Simulation summary

[SevenNet-l3i5 (machine-learned potential)] Zr3HfO8 (space group I-42m): formation energy referenced to the P42/nmc phases of HfO2 and ZrO2 = 0.820 meV/atom